Calculated properties

BiAcCs2S4 in No. 10 was studied in r2SCAN+rVV10, where its electron density of states mass equals 0.62 m_e, its effective density of conduction states at 300 K equals 1.2e+19 per cm³, its distance to the next conduction band equals 0.89 eV, its hole mass equals 0.89 m_e, its hole density of states mass equals 1.1 m_e and its effective density of valence states at 300 K equals 3e+19 per cm³.

Within r2SCAN+rVV10, Cu(AsF6)2 (copper(II) hexafluoroarsenate) in No. 2 is found to have an electron density of states mass of 28 m_e, an effective density of conduction states at 300 K of 3.7e+21 per cm³, a distance to the next conduction band of its spin of 2.69 eV, a hole mass of 33 m_e, a hole mass within layers of 23 m_e and a hole density of states mass of 17 m_e.

Mn4Sr7O15 in No. 14 was studied in r2SCAN+U, where its electron density of states mass equals 7.6 m_e, its effective density of conduction states at 300 K equals 5.3e+20 per cm³, its distance to the next conduction band of its spin equals 0.02 eV, its hole mass equals 23 m_e, its hole density of states mass equals 18 m_e and its effective density of valence states at 300 K equals 1.9e+21 per cm³.

C32H28F6N8O4Zn in No. 2 was studied in r2SCAN+rVV10, where its electron density of states mass equals 7.0 m_e, its effective density of conduction states at 300 K equals 4.7e+20 per cm³, its distance to the next conduction band equals 0.00 eV, its hole mass equals 23 m_e, its hole density of states mass equals 12 m_e and its effective density of valence states at 300 K equals 1e+21 per cm³.

Within r2SCAN+rVV10, Np2LaNa3Se6 in No. 12 is found to have an electron density of states mass of 0.72 m_e, an effective density of conduction states at 300 K of 1.5e+19 per cm³, a distance to the next conduction band of its spin of 0.35 eV, a distance to the conduction bottom of the other spin of 0.38 eV, a hole mass of 1.2 m_e and a hole density of states mass of 1.6 m_e.

PdPbLi4O6 in No. 5 was studied in DFT-r2SCAN, where its electron density of states mass equals 2.6 m_e, its effective density of conduction states at 300 K equals 1.1e+20 per cm³, its distance to the next conduction band equals 0.31 eV, its hole mass equals 2.8 m_e, its hole density of states mass equals 6.9 m_e and its effective density of valence states at 300 K equals 4.5e+20 per cm³.

Within r2SCAN+rVV10, orthorhombic CuGeO3 in Pmma is found to have an electron density of states mass of 9.9 m_e, an effective density of conduction states at 300 K of 7.8e+20 per cm³, a distance to the next conduction band of its spin of 0.00 eV, a hole mass of 3.6 m_e, a hole density of states mass of 5.4 m_e and an effective density of valence states at 300 K of 3.1e+20 per cm³.

Within r2SCAN+rVV10, C24H34N4O6 in No. 2 is found to have an electron density of states mass of 3.3 m_e, an effective density of conduction states at 300 K of 1.5e+20 per cm³, a distance to the next conduction band of 0.06 eV, a hole mass of 3.3 m_e, a hole density of states mass of 4.0 m_e and an effective density of valence states at 300 K of 2e+20 per cm³.